r²SCAN+SOC run on tetragonal In1 Pt2 Sr1 Zn1 in No. 119, neutral antisite Pt on the In sublattice (PtIn), supercell of 25 atoms finished: density of states within about 0.4 eV of the Fermi level = 0.421 states/eV per atom